Calculated properties

Ni12Pt3Zn in P4/mmm
functional: r2SCAN meta-GGA
magnetization M: 0.60 μB/atom

MgCo6As4 in P-6m2
functional: r2SCAN meta-GGA
d ln M/d ln V: 3.57
bulk modulus: 152 GPa